Calculated properties

La2Ir4AgGe3 (P-4m2) by DFT-r2SCAN => N(E$_{F}$) 0.48 per eV per atom
Ca$_{2}$CrVO$_{6}$ (No. 14) by r2SCAN+U => electron effective mass m* 1.20 m_e
ZnSnAsP (No. 24) by DFT-r2SCAN => m*$_{DOS}$ (electrons) 0.063 m_e, effective density of states at the conduction band edge at 300 K 3.9e+17 per cm³, energy separation to the next conduction band 0.70 eV, hole effective mass 0.38 m_e, hole density-of-states effective mass 0.75 m_e, effective density of states in the valence band at 300 K 1.6e+19 per cm³
CaAlCmO$_{4}$ (No. 107) by r2SCAN shifted to the HSE06 gap => static index of refraction (electronic only) 1.97, high-frequency relative permittivity 3.90, index of refraction n for 589 nm light 2.01, optical anisotropy Δn in the long-wavelength limit 0.019, Δn(589 nm) 0.018, Abbe's number 45